formula & case & theory & remark & result \\
\hline
the reaction chain-C6* → CCCC* + C2* on Rh(211) & chain-C6: a chain of bare carbon atoms & harmonic transition-state theory on r2SCAN+rVV10//rev-vdW-DF2 & the same calculation in rev-vdW-DF2 missed its lab check on barriers; the slab's lower magnetic state isn't used & log10 of the forward rate constant in s⁻¹ at 200 °C 3.6; log10 of the forward rate constant in s⁻¹ at 300 °C 5.4; log10 of the forward rate constant in s⁻¹ at 400 °C 6.6; log10 of the reverse reaction rate per site in s⁻¹ at unit coverages and 300 °C -2.6 \\
AlClF$_{2}$_ads → AlClF_ads + F_ads on aluminum-terminated Al$_{3}$Ta(110) & - & harmonic transition-state theory on rev-vdW-DF2 & this method missed its lab check on barriers & log10 of the forward rate constant in s⁻¹ at 200 °C 5.1; log10 of the forward rate constant in s⁻¹ at 300 °C 6.6; log10 of the forward rate constant in s⁻¹ at 400 °C 7.6; log10 of the reverse reaction rate per site in s⁻¹ at unit coverages and 300 °C 13.0; log10 of the reaction probability per incident gas molecule at 300 °C 0.0 \\
reaction Mo(N(CH3)2)2* → Mo(N(CH3)2)* + N(CH3)2* on Si-terminated Mo3Si(110) & - & harmonic transition-state theory on r2SCAN+rVV10//rev-vdW-DF2 & the same calculation in rev-vdW-DF2 missed its lab check on barriers & log10 of the forward rate constant in s⁻¹ at 200 °C 6.5; log10 of the forward rate constant in s⁻¹ at 300 °C 7.9; log10 of the forward rate constant in s⁻¹ at 400 °C 8.9; log10 of the reverse reaction rate per site in s⁻¹ at unit coverages and 300 °C 11.2 \\
SiBrI$_{2}$* decomposition to SiI$_{2}$* + Br* on the Si termination of C49-TiSi$_{2}$(021) in the a < c < b cell setting & - & harmonic transition-state theory on optB88-vdW//rev-vdW-DF2 & the same calculation in rev-vdW-DF2 missed its lab check on barriers; the surface itself rearranges; an adsorbate has partly split; the barrier may be far too high, as the path may not begin at the reactant's lowest pose; an earlier saddle may be higher & log10 of the forward rate constant in s⁻¹ at 200 °C 7.6; log10 of the forward rate constant in s⁻¹ at 300 °C 8.5; log10 of the forward rate constant in s⁻¹ at 400 °C 9.2 \\
the reaction BF3* → BF2* + F* on Ru(0001) & - & harmonic transition-state theory on optB88-vdW//rev-vdW-DF2 & the same calculation in rev-vdW-DF2 missed its lab check on barriers & log10 of the forward rate constant in s⁻¹ at 200 °C 4.3; log10 of the forward rate constant in s⁻¹ at 300 °C 5.5; log10 of the forward rate constant in s⁻¹ at 400 °C 6.4; log10 of the reverse reaction rate per site in s⁻¹ at unit coverages and 300 °C 10.8; log10 of the reaction probability per incident gas molecule at 300 °C -6.9 \\
acac* + NH$_{3}$* → Hacac* + NH$_{2}$* on Co(0001) & Hacac: acetylacetone (enol), acac: acetylacetonate & harmonic transition-state theory on r2SCAN+rVV10//rev-vdW-DF2 & the same calculation in rev-vdW-DF2 missed its lab check on barriers & log10 of the forward rate constant in s⁻¹ at 200 °C, per site at unit coverages 0.2; log10 of the forward rate constant in s⁻¹ at 300 °C, per site at unit coverages 2.3; log10 of the forward rate constant in s⁻¹ at 400 °C, per site at unit coverages 3.8; log10 of the reverse reaction rate per site in s⁻¹ at unit coverages and 300 °C 9.4 \\
surface reaction Mo(NH)Cl$_{2}$(ads) + H(ads) → Mo(NH)Cl(ads) + HCl(ads) on Mo/N-terminated β-Mo$_{2}$N(001) & - & harmonic transition-state theory on optB88-vdW//rev-vdW-DF2 & the same calculation in rev-vdW-DF2 missed its lab check on barriers; the saddle is only one stage's, and another may be higher; DFT didn't follow the whole path & log10 of the forward rate constant in s⁻¹ at 200 °C, per site at unit coverages -12.8; log10 of the forward rate constant in s⁻¹ at 300 °C, per site at unit coverages -8.3; log10 of the forward rate constant in s⁻¹ at 400 °C, per site at unit coverages -5.1; log10 of the reverse reaction rate per site in s⁻¹ at unit coverages and 300 °C 4.9 \\
reaction AlH(iPr-amd)* → Al(iPr-amd)* + H* on Al/Co-terminated CoAl(110) & iPr-amd: N,N'-diisopropylacetamidinate & harmonic transition-state theory on rev-vdW-DF2 & this method missed its lab check on barriers; the program warned about an electronic state & log10 of the forward rate constant in s⁻¹ at 200 °C 13.0; log10 of the forward rate constant in s⁻¹ at 300 °C 13.1; log10 of the forward rate constant in s⁻¹ at 400 °C 13.1; log10 of the reverse reaction rate per site in s⁻¹ at unit coverages and 300 °C 12.3 \\
decomposition of surface-bound SiHF$_{3}$ to surface-bound SiF$_{3}$ and hydrogen adatom on Mo(321) & - & harmonic transition-state theory on optB88-vdW//rev-vdW-DF2 & the same calculation in rev-vdW-DF2 missed its lab check on barriers; the path may rise further; it probably has a faster way to split; only an estimate, as no saddle converged & log10 of the forward rate constant in s⁻¹ at 200 °C 10.3; log10 of the forward rate constant in s⁻¹ at 300 °C 10.6; log10 of the forward rate constant in s⁻¹ at 400 °C 10.8; log10 of the reverse reaction rate per site in s⁻¹ at unit coverages and 300 °C -3.6; log10 of the reaction probability per incident gas molecule at 300 °C -1.4 \\
the reaction CHCCCH2CHC* → CCHCH2CC* + CH* on Ir(111) & - & harmonic transition-state theory on r2SCAN+rVV10//rev-vdW-DF2 & the same calculation in rev-vdW-DF2 missed its lab check on barriers & log10 of the forward rate constant in s⁻¹ at 200 °C 0.2; log10 of the forward rate constant in s⁻¹ at 300 °C 2.5; log10 of the forward rate constant in s⁻¹ at 400 °C 4.1; log10 of the reverse reaction rate per site in s⁻¹ at unit coverages and 300 °C -0.4 \\
surface reaction C$_{2}$H$_{2}$* + O* ⟶ CHC* + OH* on the W(110) slab & - & harmonic transition-state theory on rev-vdW-DF2 & this method missed its lab check on barriers & log10 of the forward rate constant in s⁻¹ at 200 °C, per site at unit coverages -5.7; log10 of the forward rate constant in s⁻¹ at 300 °C, per site at unit coverages -2.4; log10 of the forward rate constant in s⁻¹ at 400 °C, per site at unit coverages -0.1; log10 of the reverse reaction rate per site in s⁻¹ at unit coverages and 300 °C 8.6 \\
CH$_{2}$CCH$_{2}$_ads → CH$_{2}$CCH_ads + H_ads on aluminum-terminated RuAl(100) & - & harmonic transition-state theory on rev-vdW-DF2 & this method missed its lab check on barriers & log10 of the forward rate constant in s⁻¹ at 200 °C 0.3; log10 of the forward rate constant in s⁻¹ at 300 °C 2.5; log10 of the forward rate constant in s⁻¹ at 400 °C 4.1; log10 of the reverse reaction rate per site in s⁻¹ at unit coverages and 300 °C 4.5; log10 of the reaction probability per incident gas molecule at 300 °C -0.2 \\
surface dissociation step CHC* + * → C2* + H* on Al/Rh-terminated RhAl(110) & - & harmonic transition-state theory on rev-vdW-DF2 & this method missed its lab check on barriers & log10 of the forward rate constant in s⁻¹ at 200 °C 1.5; log10 of the forward rate constant in s⁻¹ at 300 °C 3.6; log10 of the forward rate constant in s⁻¹ at 400 °C 5.1; log10 of the reverse reaction rate per site in s⁻¹ at unit coverages and 300 °C 4.4 \\
reaction Al(N(CH3)2)2(Cp)* → Al(N(CH3)2)(Cp)* + N(CH3)2* on Al-terminated γ-TiAl(110) & - & harmonic transition-state theory on r2SCAN+rVV10//rev-vdW-DF2 & the same calculation in rev-vdW-DF2 missed its lab check on barriers; the slab's lower magnetic state isn't used & log10 of the forward rate constant in s⁻¹ at 200 °C 8.8; log10 of the forward rate constant in s⁻¹ at 300 °C 9.5; log10 of the forward rate constant in s⁻¹ at 400 °C 10.1; log10 of the reverse reaction rate per site in s⁻¹ at unit coverages and 300 °C 5.5; log10 of the reaction probability per incident gas molecule at 300 °C 0.0 \\
surface reaction MoO$_{2}$Br$_{2}$(ads) + H(ads) → MoO$_{2}$Br(ads) + HBr(ads) on Si-terminated hexagonal MoSi$_{2}$(10$\bar{1}$1) & - & harmonic transition-state theory on rev-vdW-DF2 & this method missed its lab check on barriers & log10 of the forward rate constant in s⁻¹ at 200 °C, per site at unit coverages -2.1; log10 of the forward rate constant in s⁻¹ at 300 °C, per site at unit coverages 0.6; log10 of the forward rate constant in s⁻¹ at 400 °C, per site at unit coverages 2.5; log10 of the reverse reaction rate per site in s⁻¹ at unit coverages and 300 °C 8.6 \\
reaction Ti(N(CH3)2)* + H* → Ti* + HN(CH3)2* on Al-terminated Al3Ti(110) & - & harmonic transition-state theory on RPBE//rev-vdW-DF2 & the program warned about an electronic state; a lower minimum lies just before the saddle & log10 of the forward rate constant in s⁻¹ at 200 °C, per site at unit coverages -2.0; log10 of the forward rate constant in s⁻¹ at 300 °C, per site at unit coverages 0.7; log10 of the forward rate constant in s⁻¹ at 400 °C, per site at unit coverages 2.5 \\